Compound & System & Method & Remark & Result \\
\hline
gas-phase reaction cyclo[CH2CH2CH2CH2CHCH] → cyclo[CH2CH2CH2CHCHCH] + H & - & rev-vdW-DF2//PBE0-D3(BJ) & not checked against measurements & reaction enthalpy at 298 K 338.8 kJ/mol \\
gas-phase Si2H6 activation by Ru(C6H6) through oxidative addition to yield Ru(C6H6)(SiH3)2 & - & PW6B95-D3(BJ)//ωB97X-D3(BJ) (ωB97X-V for some structures) & the same calculation in ωB97M-V missed its lab check on transition metals' reaction enthalpies; a species has a lower, rearranged form; the bond is only partly broken in the product; a species is a high-lying triplet, not what would really form & enthalpy of reaction at 298 K -152.3 kJ/mol \\
gas-phase reaction NbH3Cp2 → NbH2Cp2 + H & - & PBE0-D3(BJ) & not checked against measurements & reaction enthalpy at 298 K 246.2 kJ/mol; entropy of reaction at 298 K and 1 bar 123 J/(mol K) \\
gas-phase reaction SiCl2I2 → SiCl2I + I & - & PBE0-D3(BJ) & - & reaction enthalpy at 298 K 281.8 kJ/mol; entropy of reaction at 298 K and 1 bar 145 J/(mol K) \\
the gas-phase oxidative addition Pt(CH3)2(CO) + H2 → PtH2(CH3)2(CO) & - & CCSD(T)//ωB97X-D3(BJ) & the same calculation in ωB97M-V missed its lab check on transition metals' reaction enthalpies; a species has a lower, rearranged form; strong spin-orbit coupling is left out; a species is a high-lying triplet, not what would really form & enthalpy of reaction at 298 K 187.6 kJ/mol \\
gas-phase reaction Ru(chd)(CO)2 + SiH(OSiH3)3 → RuH(Si(OSiH3)3)(chd)(CO)2 & second reactant: a molecular model of a hydride; surface modeled: silica; chd: 1,3-cyclohexadiene & r2SCAN-D4//ωB97X-D3(BJ) & not checked against measurements; the bond is only partly broken in the product & enthalpy of reaction at 298 K -118.4 kJ/mol \\
the gas-phase reaction cyclo[CH(CH2CH3)CH2CH2CH2CH2] → cyclo[CH2CH2CH2CH2CH] + C2H5 & - & ωB97M-V//PBE0-D3(BJ) & - & reaction enthalpy at 298 K 352.8 kJ/mol \\
gas-phase abstraction Ru(PhEt)(chd) + H → Ru(cyclo[CH2CHCHCHCHCH])(PhEt) + H2 & PhEt: ethylbenzene, chd: 1,3-cyclohexadiene & ωB97M-V//ωB97X-D3(BJ) & this method missed its lab check on transition metals' reaction enthalpies & enthalpy of reaction at 298 K -76.4 kJ/mol; ΔG_rxn (100 °C, 1 bar) -87.1 kJ/mol; ΔG_rxn (200 °C, 1 bar) -90.2 kJ/mol; ΔG_rxn (300 °C, 1 bar) -93.3 kJ/mol; ΔG_rxn (400 °C, 1 bar) -96.5 kJ/mol \\
gas-phase reaction SnMe3(NEtMe) → SnHMe3 + MeN=CHMe & - & ωB97M-V//PBE0-D3(BJ) & not checked against measurements & reaction enthalpy at 298 K 71.6 kJ/mol; ΔG (298 K, 1 bar) 22 kJ/mol; ΔG (500 K, 1 bar) -14 kJ/mol; ΔG (700 K, 1 bar) -49 kJ/mol \\
gas-phase reaction Hf(iPr)4 → HfH(iPr)3 + propene & - & PBE0-D3(BJ) & not checked against measurements & reaction enthalpy at 298 K 118.9 kJ/mol; entropy of reaction at 298 K and 1 bar 173 J/(mol K) \\
gas-phase reaction Pt(CH3)2(cod) → Pt(cyclo[CH2CH2CHCHCH2CHCHCH])(CH3) + CH4 & cod: 1,5-cyclooctadiene & PBE0-D3(BJ) & not checked against measurements & reaction enthalpy at 298 K 105.7 kJ/mol; entropy of reaction at 298 K and 1 bar 160 J/(mol K) \\
gas-phase reaction Ta(NMe2)5 + H2O → Ta(NMe2)4(OH) + HNMe2 & - & PBE0-D3(BJ) & not checked against measurements & reaction enthalpy at 298 K -46.8 kJ/mol; entropy of reaction at 298 K and 1 bar 42 J/(mol K) \\
WOCl4 + Si2H6 → WO(SiH3)Cl3 + SiH3Cl (silylation, gas phase) & - & ωB97M-V//ωB97X-D3(BJ) & not checked against measurements & enthalpy of reaction at 298 K -32.9 kJ/mol; ΔG_rxn (100 °C, 1 bar) -37.4 kJ/mol; ΔG_rxn (200 °C, 1 bar) -38.2 kJ/mol; ΔG_rxn (300 °C, 1 bar) -39.0 kJ/mol; ΔG_rxn (400 °C, 1 bar) -39.7 kJ/mol \\
the gas-phase reaction WOCl3 → WCl3 + O & - & ωB97M-V//PBE0-D3(BJ) & not checked against measurements & reaction enthalpy at 298 K 653.4 kJ/mol \\
gas-phase reaction Ir(thd)(C2H4)2 + H2 → IrH(C2H4)2 + Hthd & thd: 2,2,6,6-tetramethyl-3,5-heptanedionato & PBE0-D3(BJ) & not checked against measurements & reaction enthalpy at 298 K 125.8 kJ/mol; entropy of reaction at 298 K and 1 bar 100 J/(mol K) \\
gas-phase reaction Al(CH3CH(CH2)CH3)Cl2 → AlCl2 + CH3CH(CH2)CH3 & - & r2SCAN+rVV10//PBE0-D3(BJ) & not checked against measurements & reaction enthalpy at 298 K 305.0 kJ/mol \\
gas-phase reaction SnMe3(OiPr) → SnHMe3 + Me2CO & - & r2SCAN-D4//PBE0-D3(BJ) & not checked against measurements & reaction enthalpy at 298 K 81.6 kJ/mol \\
gas-phase reaction AlH2(Me-amd) → AlH2(CH3NC(CH3)NCH2) + H & Me-amd: N,N'-dimethylacetamidinate & r2SCAN-D4//PBE0-D3(BJ) & not checked against measurements & reaction enthalpy at 298 K 343.5 kJ/mol \\
protolysis reaction AlF3(g) + CH3CH(CH3)OH(g) → Al(CH3CH(CH3)O)F2(g) + HF(g) & - & r2SCAN-D4//ωB97X-D3(BJ) & - & enthalpy of reaction at 298 K 38.9 kJ/mol \\
gas-phase reaction Hf(iPr)(OMe)3 → HfH(OMe)3 + propene & - & ωB97M-V//PBE0-D3(BJ) in PySCF & not checked against measurements & reaction enthalpy at 298 K 96.8 kJ/mol \\
gas-phase reaction CH3CH(CH3)NCCHNC(CH3)CH3 → CH3C(CH3)NCHCN + CH3CHCH3 & - & optB88-vdW//PBE0-D3(BJ) & not checked against measurements & reaction enthalpy at 298 K 182.3 kJ/mol \\
vapor-phase oxidative addition reaction between Ir(acac)(CO) and CH4 yielding IrH(acac)(CH3)(CO) & acac: acetylacetonate & PW6B95-D3(BJ)//ωB97X-D3(BJ) & the same calculation in ωB97M-V missed its lab check on transition metals' reaction enthalpies & enthalpy of reaction at 298 K -105.5 kJ/mol \\
gas-phase reaction SiH3(NiPr2) + H2O → SiH3(OH) + HNiPr2 & - & ωB97M-V//PBE0-D3(BJ) & not checked against measurements & reaction enthalpy at 298 K -44.2 kJ/mol; ΔG (298 K, 1 bar) -51 kJ/mol; ΔG (500 K, 1 bar) -56 kJ/mol; ΔG (700 K, 1 bar) -61 kJ/mol \\
gas-phase reaction Se(OtBu)2 + NH3 → Se(NH2)(OtBu) + tBuOH & - & ωB97M(2)//PBE0-D3(BJ) & not checked against measurements & reaction enthalpy at 298 K 1.5 kJ/mol \\
gas-phase reaction Mo(OtBu)4 → Mo(OH)(OtBu)3 + Me2C=CH2 & - & r2SCAN-D4//PBE0-D3(BJ) & not checked against measurements; a ground state's spin is unsure & reaction enthalpy at 298 K 65.5 kJ/mol \\
exchange reaction MoCl5(g) + SiH2Cl2(g) → MoHCl4(g) + SiHCl3(g) & - & CCSD(T)//ωB97X-D3(BJ) & not checked against measurements & enthalpy of reaction at 298 K -36.4 kJ/mol \\
gas-phase reaction CH3CCCCH → CH2CCCCH + H & - & PBE0-D3(BJ) & - & reaction enthalpy at 298 K 345.6 kJ/mol; entropy of reaction at 298 K and 1 bar 121 J/(mol K) \\
gas-phase reaction Ta(NEt)(OiPr)3 → Ta(NEt)H(OiPr)2 + Me2CO & - & CCSD(T)//PBE0-D3(BJ) & not checked against measurements & reaction enthalpy at 298 K 205.5 kJ/mol \\
the gas-phase reaction Ga(OiPr) → Ga(OH) + propene & - & PBE0-D3(BJ) & not checked against measurements & reaction enthalpy at 298 K 67.1 kJ/mol; entropy of reaction at 298 K and 1 bar 159 J/(mol K) \\
gas-phase insertion Pt(CH3)2(cod) + SiF2 → Pt(SiF2CH3)(CH3)(cod) & cod: 1,5-cyclooctadiene & r2SCAN-D4//ωB97X-D3(BJ) & the same calculation in ωB97M-V missed its lab check on transition metals' reaction enthalpies & enthalpy of reaction at 298 K -270.6 kJ/mol \\
the gas-phase reaction MoCpEt(CO)3 + NH3 → MoEt(NH2)(CO)3 + CpH & - & CCSD(T)//PBE0-D3(BJ) & not checked against measurements & reaction enthalpy at 298 K 196.9 kJ/mol \\
gas-phase reaction SiH3Me → SiH2 + CH4 & - & CCSD(T)//PBE0-D3(BJ) & - & reaction enthalpy at 298 K 218.9 kJ/mol \\